DFT results

Within PBE, Fe2PtNi5 in Pmmm (-2% biaxial strain in the (001) plane) is found to have a net magnetization of 1.17 Bohr magnetons per atom.
Within PBEsol, an isolated sheet of Cu1 O4 Sn3 (uniaxial ΔL/L_0 = +1.5% along the in-plane direction orthogonal to a shortest lattice vector) (remark: doubtful) is found to have a net magnetization of 0.06 Bohr magnetons per atom.